DFT results

crystal & symmetry & system & theory & result & experiment \\
\hline
face-centered cubic Ag & - & at 3 GPa & DFT (LDA) & density of states N(E) averaged over approximately E_F ± 0.2 eV 0.259 states/eV per atom; average electron speed at the Fermi level 14.29 10⁵ m/s; Drude ħω_p (rms average over x, y and z) 9.315 eV; direction-averaged resistivity scaling figure of merit (ρ_0λ) 8.207 10⁻¹⁶ Ω m² & Ag (Fm-3m) at ambient pressure: plasma energy 8.81 eV \\
orthorhombic Co2NiCu & Imm2 & +3.6% shear, axes [100] and [010] & EAM (force field) & strain energy 2.533 meV per atom; shear component of the stress tensor 1.975 GPa & - \\